First-principles data

r2SCAN meta-GGA gives an In atom (bonded to 5 O; 3.85 Å from the defect) at interstitial H (charge -1; as H on metal; nearest metals In at 1.9 Å, In at 2.1 Å, In at 3.0 Å, Zn at 3.3 Å and Ga at 3.6 Å) in amorphous indium gallium zinc oxide with an atomic ratio of In:Ga:Zn = 4:2:3 (remark: not checked against measurements; a learned potential made the glass; usually not the lowest form at this charge; without the cell's charged background, about 0.2 eV higher per unit of positive charge; with the core hole its sign may differ) an initial-state In 1s core-level binding energy shift relative to the In average in the defect-free film of -0.16 eV and an In 1s BE shift (initial state only, same atom, defective minus pristine) of -0.06 eV.
r2SCAN meta-GGA predicts that an In atom (bonded to 5 O; 3.51 Å from the defect) at interstitial H (charge -1; as H on metal; nearest metals Ga at 1.6 Å, Zn at 1.7 Å, In at 2.9 Å, Zn at 3.0 Å and Zn at 3.5 Å) in InGaZnO4 in the amorphous phase (remark: not checked against measurements; a learned potential made the glass; usually not the lowest form at this charge; includes a lasting rearrangement of the glass; without the cell's charged background, about 0.2 eV higher per unit of positive charge; with the core hole its sign may differ) has an initial-state In 1s core-level binding energy shift relative to the In average in the defect-free film of -0.05 eV and an In 1s BE shift (initial state only, same atom, defective minus pristine) of -0.01 eV.
r2SCAN meta-GGA predicts that an In atom (bonded to 6 O; 2.69 Å from the defect) at an O vacancy (charge 0; the missing O was bonded to 2 In and 1 Ga; nearest metals In at 1.6 Å, In at 1.8 Å, In at 2.7 Å, Ga at 2.8 Å and Ga at 3.4 Å) in amorphous indium gallium zinc oxide with an atomic ratio of In:Ga:Zn = 2:1:1 (remark: not checked against measurements; a learned potential made the glass; with the core hole its sign may differ) has an initial-state In 1s core-level binding energy shift relative to the In average in the defect-free film of 0.27 eV and an In 1s BE shift (initial state only, same atom, defective minus pristine) of 0.06 eV.
r2SCAN meta-GGA predicts that an In atom (bonded to 6 O; 2.70 Å from the defect) at interstitial H (charge -1; as a hydroxyl; nearest metals In at 2.3 Å, Zn at 2.4 Å, In at 2.6 Å, In at 2.7 Å and In at 3.4 Å) in amorphous indium gallium zinc oxide with an atomic ratio of In:Ga:Zn = 4:1:1 (remark: not checked against measurements; a learned potential made the glass; it may ionize in a larger cell; metals trap two of the electrons, and in HSE06 such forms are almost never as stable as charge +1; includes a lasting rearrangement of the glass; without the cell's charged background, about 0.2 eV higher per unit of positive charge; with the core hole its sign may differ) has an initial-state In 1s core-level binding energy shift relative to the In average in the defect-free film of -0.32 eV and an In 1s BE shift (initial state only, same atom, defective minus pristine) of -0.15 eV.
r2SCAN meta-GGA predicts that an In atom (bonded to 5 O; to 6 O without the defect; 2.46 Å from the defect) at an O vacancy (charge +2; the missing O was bonded to 2 In and 2 Ga; nearest metals In at 2.1 Å, Ga at 2.4 Å, Ga at 2.5 Å, In at 2.5 Å and Ga at 3.6 Å) in amorphous In-Ga-O with In:Ga = 1:2 (remark: not checked against measurements; a learned potential made the glass; without the cell's charged background, about 0.2 eV higher per unit of positive charge; with the core hole its sign may differ) has an initial-state In 1s core-level binding energy shift relative to the In average in the defect-free film of -0.35 eV and an In 1s BE shift (initial state only, same atom, defective minus pristine) of 0.35 eV.
r2SCAN meta-GGA gives an In atom (bonded to 5 O; 3.82 Å from the defect) at an O vacancy (charge +2; the missing O was bonded to 2 In and 2 Zn; nearest metals Zn at 1.9 Å, In at 2.2 Å, In at 2.3 Å, Zn at 2.6 Å and Ga at 3.2 Å) in amorphous indium gallium zinc oxide with an atomic ratio of In:Ga:Zn = 5:1:6 (remark: not checked against measurements; a learned potential made the glass; without the cell's charged background, about 0.2 eV higher per unit of positive charge; with the core hole its sign may differ) an initial-state In 1s core-level binding energy shift relative to the In average in the defect-free film of -0.08 eV and an In 1s BE shift (initial state only, same atom, defective minus pristine) of -0.06 eV.
r2SCAN meta-GGA gives an In atom (with a share of the trapped electrons; neighbours O at 2.13, 2.14, 2.35 and 2.55 Å; nearest metal In at 2.91 Å; 5.1 Å from the defect) at an O vacancy holding one H (charge -1; as H on metal; the missing O was bonded to 4 In; nearest metals In at 2.2 Å, In at 2.2 Å, In at 2.2 Å, In at 2.3 Å and In at 3.6 Å) in amorphous indium gallium zinc oxide with an atomic ratio of In:Ga:Zn = 10:1:1 (remark: not checked against measurements; a learned potential made the glass; it may ionize in a larger cell; metals trap two of the electrons, and in HSE06 such forms are almost never as stable as charge +1; without the cell's charged background, about 0.2 eV higher per unit of positive charge; with the core hole its sign may differ) an initial-state In 1s core-level binding energy shift relative to the In average in the defect-free film of 0.24 eV and an In 1s BE shift (initial state only, same atom, defective minus pristine) of -0.03 eV.
r2SCAN meta-GGA gives an In atom (bonded to 5 O; 3.04 Å from the defect) at interstitial H (charge +1; as a hydroxyl; nearest metals Ga at 2.5 Å, Zn at 2.6 Å, In at 2.8 Å, In at 2.8 Å and In at 3.0 Å) in amorphous indium gallium zinc oxide with an atomic ratio of In:Ga:Zn = 2:2:1 (remark: not checked against measurements; a learned potential made the glass; without the cell's charged background, about 0.2 eV higher per unit of positive charge; with the core hole its sign may differ) an initial-state In 1s core-level binding energy shift relative to the In average in the defect-free film of -0.17 eV and an In 1s BE shift (initial state only, same atom, defective minus pristine) of 0.06 eV.